{"formula": "c-[CCCH₂CH₂CCH(O)CH₂CH₂]* + O* → c-[CCCH₂CH₂CH(O)CCHCH₂]* + OH* on Ir(211)", "xc": "harmonic transition-state theory on r²SCAN+rVV10//rev-vdW-DF2", "remark": "the same calculation in rev-vdW-DF2 missed its lab check on barriers", "log10 of the forward reaction rate per site in s⁻¹ at unit coverages and 200 °C": -4.6, "log10 of the forward reaction rate per site in s⁻¹ at unit coverages and 300 °C": -1.5, "log10 of the forward reaction rate per site in s⁻¹ at unit coverages and 400 °C": 0.6, "300 °C reverse rate constant per site at unit coverages, log10(k/s⁻¹)": -4.6}
{"formula": "reaction SiI₂CH₂CHCH₂* → CH₂CHCH₂* + SiI₂* on Si-terminated IrSi(011) (axes b < a < c)", "xc": "harmonic transition-state theory on rev-vdW-DF2", "remark": "this method missed its lab check on barriers", "log10(k_f/s⁻¹) at 200 °C": 0.6, "log10(k_f/s⁻¹) at 300 °C": 2.9, "log10(k_f/s⁻¹) at 400 °C": 4.6, "300 °C reverse rate constant per site at unit coverages, log10(k/s⁻¹)": -0.6}
{"formula": "cleavage of fluorine from surface-bound SiCl₂F, with SiCl₂ and F both staying adsorbed, on CoSi₂(111) terminated by silicon", "xc": "harmonic transition-state theory on optB88-vdW//rev-vdW-DF2", "remark": "the same calculation in rev-vdW-DF2 missed its lab check on barriers", "log10(k_f/s⁻¹) at 200 °C": 6.3, "log10(k_f/s⁻¹) at 300 °C": 7.4, "log10(k_f/s⁻¹) at 400 °C": 8.2, "300 °C reverse rate constant per site at unit coverages, log10(k/s⁻¹)": 10.2}
{"formula": "Langmuir–Hinshelwood step acac(ad) + O(ad) → CH₃C(O)CHC(CH₂)O(ad) + OH(ad) on Mo(321)", "case": "acac: acetylacetonate", "xc": "harmonic transition-state theory on rev-vdW-DF2", "remark": "this method missed its lab check on barriers", "log10 of the forward reaction rate per site in s⁻¹ at unit coverages and 200 °C": 0.3, "log10 of the forward reaction rate per site in s⁻¹ at unit coverages and 300 °C": 2.5, "log10 of the forward reaction rate per site in s⁻¹ at unit coverages and 400 °C": 4.1, "300 °C reverse rate constant per site at unit coverages, log10(k/s⁻¹)": 3.6}